Simulation summary

RhSc3Na3O8 [R-3m, #166] by DFT (r2SCAN) -> heat of formation -2.65 eV/atom
AlGaRh4Mn2 [P4/mmm, #123] by DFT (r2SCAN) -> Mn 3d partial density of states at the Fermi level per eV per Mn atom 0.29, Rh 4d partial density of states at the Fermi level per eV per Rh atom 0.66, Ga 4s partial density of states at the Fermi level per eV per Ga atom 0.028, Ga 4p partial density of states at the Fermi level per eV per Ga atom 0.14, Al 3p partial density of states at the Fermi level per eV per Al atom 0.13
MgPdSn4 [I4/mcm] by DFT (r2SCAN) -> N(EF) including spin-orbit coupling 0.39 per eV per atom
Hg2Rb4O [C2/m, #12] by DFT (r2SCAN) -> N(EF) including spin-orbit coupling 0.24 per eV per atom
PtTe4Cl [C2/m, #12] by r²SCAN+rVV10 -> heat of formation -0.32 eV/atom
KZr2Se6 [Immm] by r²SCAN+rVV10 -> magnitude of the Zr quadrupole coupling constant 3.20 MHz, max. NQR freq. (Zr) 0.941 MHz
AuPdFe [I4mm, #107] by DFT (r2SCAN) -> volume-normalized absorption cross section of a small nanosphere in water (400–700 nm) 17 μm²/μm³, volume-normalized absorption cross section of a small nanosphere in water (700–1350 nm) 4.4 μm²/μm³
AlMg14CuO16 [P4/mmm, #123] by DFT (r2SCAN) -> me* (∥ ab) 0.37 mₑ, effective electron mass in the c direction 0.36 mₑ
Rh3LaB2 [P6/mmm, #191] by DFT (r2SCAN) -> minimum rhodium–boron bond distance d_min 2.23 Å, nearest-neighbour spacing d(La–La) 3.13 Å
NdPS4 [I41/acd, #142] by DFT (r2SCAN) -> me* (∥ ab) 2.5 mₑ, effective electron mass in the c direction 1.7 mₑ
SnCu2Cs3Br9 [P-3m1, #164] by r²SCAN+rVV10 -> ρλ product along the least favorable axis 88.6 ×10⁻¹⁶ Ω m², current spin polarisation P -12 %
InZr4C2Te [P-6m2, #187] by DFT (r2SCAN) -> ħω_p (intraband, unscreened) 3.04 eV, smallest principal value of unscreened ħω_p 1.83 eV, first (lowest) plasmon energy 17.70 eV, fraction of incident sunlight absorbed by an opaque specimen 48 %, visible transmittance T_vis at a film thickness of 10 nm 31 %, hyperbolic bandwidth 0.00 eV